In experiments on Fe2B (I4/mcm), the saturation moment per atom is 1.27 μB (CuAl2 type). Within r2SCAN meta-GGA, CuAl2-type Fe<sub>2</sub>B is found to have a magnetic moment per atom of 1.5 μ_B/atom.
Within rev-vdW-DF2, Mn<sub>2</sub>CuSn in No. 40 is found to have a magnetic moment per atom of 1.1 μ_B/atom.
Within DFT-LDA, a (110)-oriented surface of TaMn<sub>2</sub>Al in No. 225 (t<sub>film</sub> = 6.3 Å) is found to have a magnetic moment per atom of 0.7 μ_B/atom.
Within WC, a (110)-oriented film of Fe (approximately 8 Å thick) is found to have a magnetic moment per atom of 2.4 μ_B/atom.
Sr<sub>3</sub>Ti<sub>2</sub>RuO<sub>9</sub> in No. 164 was studied in HSEsol, where its magnetic moment per atom equals 0.1 μ_B/atom.
A (001)-oriented film of In (thickness ~7 Å, Fe replacing the outermost In atoms) was studied in optB86b-vdW, where its magnetic moment per atom equals 1.2 μ_B/atom.
Mn<sub>3</sub>Co<sub>2</sub>IrGe<sub>6</sub> in No. 65 was studied in r2SCAN meta-GGA, where its magnetic moment per atom equals 0.5 μ_B/atom.
Within WC, a (110)-oriented film of NiFe (thickness ~10 Å, Al replacing the outermost Fe atoms) is found to have a magnetic moment per atom of 1.0 μ_B/atom.
HfTiVMoO8 in P2 was studied in PBE+U, where its magnetic moment per atom equals 0.2 μ_B/atom.
CoNiBr<sub>4</sub> in No. 12 was studied in DFT (PBEsol), where its magnetic moment per atom equals 0.8 μ_B/atom.
Within DFT (PBE), a (110)-oriented surface of rock salt CrN in No. 225 (t<sub>film</sub> = 7.2 Å) (remark: not the ground state; doubtful) is found to have a magnetic moment per atom of 0.3 μ_B/atom.
Within DFT-LDA, the (10-10) surface of MnNiS2 in R-3m (3.8 Å film) is found to have a magnetic moment per atom of 0.3 μ_B/atom.
Within DFT (PBEsol), SrCuFeO₃ in Amm2 is found to have a magnetic moment per atom of 0.6 μ_B/atom.
A (110)-oriented surface of Fe<sub>2</sub>PtPd in No. 47 (t<sub>film</sub> = 8.7 Å) was studied in DFT (PBEsol), where its magnetic moment per atom equals 1.7 μ_B/atom.
The (111) surface of L12 PtNi3 in Pm-3m (10.6 Å film) was studied in r2SCAN meta-GGA, where its magnetic moment per atom equals 0.8 μ_B/atom.
Within vdW-DF-cx, the (100) surface of rutile VO2 in P42/mnm (13.7 Å film) is found to have a magnetic moment per atom of 0.3 μ_B/atom.